DFT results

formula  symmetry  functional  result
LiCl2  P-1  r2SCAN50  computed VBM–CBM gap 7.37 eV
ScPt2Zn  No. 123  DFT-PBEsol  lowest zone-centre optic mode frequency (negative when imaginary) 101.3 cm⁻¹